First-principles data

| compound | space group | theory | result |
|---|---|---|---|
| cubic CaPt3O4 | Pm-3n | r2SCAN | elongation of the Wulff shape 1; flatness of the Wulff polyhedron 1; Wulff-averaged surface energy 1.32 J/m2; energy of formation for a particle 5 nanometres in size -1.112 eV atom⁻¹; equilibrium morphology sphericity 0.96 |
| In4SbSe3 | I4/mmm | r²SCAN+rVV10 | elongation of the Wulff shape 1.01; flatness of the Wulff polyhedron 1; proportion of the equilibrium particle surface occupied by the dominant facet type 54 %; Wulff-averaged surface energy 0.44 J/m2; energy of formation for a particle 5 nanometres in size -0.387 eV atom⁻¹; equilibrium morphology sphericity 0.93 |